First-principles data

At the r2SCAN+rVV10 level, P63mc PbI2(0001) [4H polytype] on Fd-3m Ge(111) shows a W$_{sep}$ of 0.265 J m⁻², a minimum interfacial distance of 3.22 angstrom and an interface dipole potential of -0.496 eV.
According to r2SCAN+rVV10, Fm-3m titanium nitride (100) on an Im-3m tantalum(110) substrate, fit 3 has a W$_{sep}$ of 2.82 J m⁻², a minimum interfacial distance of 2.13 angstrom and a contact potential V$_c$ of -2.13 eV.
At the r2SCAN level, H1 Pr1 S1 (space group P6$_3$/mmc, no. 194) shows a crystal density of 5.51 g cm⁻³ and a decomposition energy ΔE$_d$ (compound minus competing phases) of -96 meV atom⁻¹.
At the r2SCAN level, N1 Ta3 (space group P6$_3$22, no. 182) shows a crystal density of 15.68 g cm⁻³, a decomposition energy ΔE$_d$ (compound minus competing phases) of 51 meV atom⁻¹, a cohesive energy of 7.89 eV/atom and a total DOS at the Fermi energy of 0.70 per eV per atom.
At the r2SCAN+rVV10 level, I4$_1$/amd dimolybdenum nitride (001) on a P4$_2$/mnm germanium dioxide (100) substrate shows a minimum interfacial distance of 2.03 angstrom and an interface dipole potential of -2.23 eV.
According to r2SCAN+rVV10, P42/mnm IrO2(110) on P41212 SiO2(001) has a minimum interfacial distance of 1.66 angstrom.
At the r2SCAN level, Hf1 O4 Pd1 (space group Pnc2, no. 30) shows a volume of 11 A^3/atom.
At the r2SCAN+rVV10 with HSE06 band edges level, Fd-3m zinc gallate (100) on I-42d magnesium germanium phosphide (001) shows a hole barrier from ZnGa$_2$O$_4$ into MgGeP$_2$ of -3.26 eV and an electron barrier from MgGeP$_2$ into ZnGa$_2$O$_4$ of -0.927 eV.